{"formula": "orthorhombic Ga2Al3P2As3", "sg": "Imm2", "case": "(100) surface, film 8.0 angstroms in thickness", "xc": "DFT (PBE)", "IP [eV]": 5.35}
{"formula": "orthorhombic AuCuSn2", "sg": "Pnnm", "xc": "revPBE", "DOS within ~0.2 eV of E_F [states/eV per atom]": 0.324}
{"formula": "InScZnO4", "sg": "R3m", "xc": "DFT (PBEsol)", "C13 [GPa]": 95.64, "C33 [GPa]": 225.5, "C44 [GPa]": 52.18}
{"formula": "HfZrZn2", "sg": "P4mm", "case": "(110) surface, 6.5 Å film", "xc": "DFT (PBE)", "calculated band gap [eV]": 0.00}
{"formula": "pyrite-type CdS2", "case": "(001) surface, film 9.4 angstroms in thickness", "xc": "HSE06@PBE", "calculated direct band gap [eV]": 2.420}
{"formula": "monoclinic Hf5N5S2", "sg": "C2/m", "xc": "SCAN", "DOS within ~0.4 eV of E_F [states/eV per atom]": 0.086}
{"formula": "titanium monosilicide (TiSi)", "case": "(100) thin film, thickness ≈ 10 Å", "xc": "SCAN", "DOS within ~0.2 eV of E_F [states/eV per atom]": 0.498}
{"formula": "GaAlBi2", "sg": "P3m1", "case": "(11-20) surface, 4.5 Å film", "xc": "DFT (PBEsol)", "calculated band gap [eV]": 1.12}
{"formula": "orthorhombic Sn3SiGe4", "sg": "Amm2", "xc": "MACE-MPA-0 (machine-learned potential)", "excess enthalpy over a mechanical mixture of Fmmm SnGe and Fmmm SiGe [meV/atom]": 26.85}
{"formula": "orthorhombic NbV3O8", "sg": "Pmm2", "case": "N_O (site 1 of 6), 12.5% N substitution", "xc": "DFT (PBEsol)", "unit cell dimension a [Å]": 3.850, "length of lattice vector b [Å]": 6.237, "unit cell dimension c [Å]": 7.827, "average bond length at the dopant site (3 nearest neighbors) [Å]": 1.881, "change in average atomic volume [%]": -5.344}
{"formula": "monoclinic GaAl7P8", "sg": "Pm", "case": "Ge_P (site 4 of 6), 1 out of 16", "xc": "DFT-LDA", "calculated largest energy gap near the Fermi level [eV]": 1.389, "calculated energy gap between occupied and unoccupied states [eV]": 0.000}
{"formula": "orthorhombic VW3Si8", "sg": "Immm", "xc": "SevenNet-0 (machine-learned potential)", "formation energy [eV per atom]": -0.42}